Simulation summary

[ΔSCF r2SCAN with Berry-phase dipoles] NV⁻ in (−0.3, −0.3, 0)%-strained diamond: z-axis Stark dipole moment = 2.24 D